Calculated properties

Crystal	Symmetry	System	Functional	Result
Fe7Ge	No. 139	(101) surface	r²SCAN	surface energy 2.13 J/m²
HfMoO4	I41/amd	-	r2SCAN+U	volume 10.4 Å³ per atom
FeMn2Si	No. 216	j: 0.2, double counting: fixed, bands: r2scan, kelvin: 600, wavelength: 5000	r2SCAN+DMFT at 600 K with J = 0.2 eV and a fixed double counting, paramagnetic, from the conductivity under 0.5 eV	plasma energy of the conductivity under 0.5 eV by DMFT 3.26 eV
Sc3Fe2Si3	Cmcm	-	r²SCAN	bulk modulus 110 GPa